DFT-r2SCAN predicts that an O atom (bonded to 3 In and 1 Ga; 2.23 Å from the defect) at an O vacancy (charge +2; the missing O was bonded to 2 In and 2 Ga; nearest metals Ga at 2.2 Å, Ga at 2.3 Å, In at 2.3 Å, In at 2.4 Å and Ga at 3.6 Å) in non-crystalline In-Ga oxide of metal composition In:Ga = 3:1 (remark: such values missed their lab check; a learned potential made the glass) has a quadrupole coupling C_Q of ¹⁷O of 2.90 MHz and a field-gradient asymmetry η of 0.31.
PBE0-D3(BJ)/SMD//B3LYP-D4 predicts that H$_{3}$PO$_{4}$-assisted hydrolysis of the Si-O bond of Si(CH$_{2}$NH$_{2}$)(OH)$_{2}$-OSiH$_{3}$ in water (cluster model of a low-k film or silane monolayer) (associative pathway, 3 additional explicit waters, etchant concentration 1 mol/L) (remark: this method missed its lab check) has a Gibbs energy of the product complex relative to the separated reactants (25 °C) of -20.7 kJ/mol.
r2SCAN+rVV10 with HSE06 band edges predicts that an Ar interstitial defect in rhombohedral Bi$_{3}$SbTe$_{6}$ (R$\bar{3}$m, No. 166) (alloy with ordered site occupancies, growth conditions best suited to forming the defect, μ_Ar − μ_Ar(elemental) = 0 eV) (remark: a lower state may be missing; not converged with the cell's size; not checked against measurements) has a formation energy with Fermi level at valence band top (charge +4) of 2.06 eV, a formation energy with Fermi level at valence band top (charge +3) of 2.44 eV, a formation energy with Fermi level at valence band top (charge +2) of 2.34 eV, a formation energy with Fermi level at valence band top (charge 0) of 1.86 eV and a formation energy with Fermi level in mid gap of 1.86 eV.
DFT-r2SCAN gives boundary diffusion of Re in hcp Ru along the (10$\bar{1}$1)[1$\bar{2}$10] symmetric tilt boundary (remark: this method missed its lab check) a segregation energy from its most stable site in bulk Ru (negative if bound) of -0.07 eV.